DFT results

SevenNet-0 (machine-learned potential) run on Li2MgS2Se2Sn [Pc] finished: bulk elastic modulus = 31 GPa
PBEsol run on NbRu3TaTi [P4mm] finished: bulk elastic modulus = 244 GPa